At the HSE06 (our DFT code, unrelaxed, k points: 2, spin orbit: False) level, a-Mo0.33Si0.67/Si (contact sample 2, dopant: Sn_Si, plane 2, site 1, NN: 4 Si) shows an energy change on segregation from the bulk of -0.07 eV and a change in n-type Schottky barrier height of -0.02 eV.

At the r2SCAN (our DFT code, on VASP's structure, spin orbit: False) level, As for Si in plane 2 (site 4, with 4 Si as neighbours) at a contact of amorphous Pt0.50Si0.50 on Si, sample 2 shows an energy change on segregation from the bulk of -0.97 eV and a change in n-type Schottky barrier height of -0.389 eV.

According to r2SCAN (our DFT code, on VASP's structure, k points: 4), As for Si in plane 4 (site 1, with 4 Si as neighbours) at a contact of amorphous Mo0.33Si0.67 on Si, sample 1 has an energy change on segregation from the bulk of -0.47 eV and a change in n-type Schottky barrier height of -0.568 eV.

At the r2SCAN (our DFT code, unrelaxed, k points: 4) level, the B-doped a-Ti0.50(Si,Ge)0.50/Si0.5Ge0.5 contact (sample 1, dopant on Ge site 3 in plane 3, with 2 Ge and 2 Si neighbors) shows an energy change on segregation from the bulk of -0.31 eV and a change in n-type Schottky barrier height of 0.584 eV.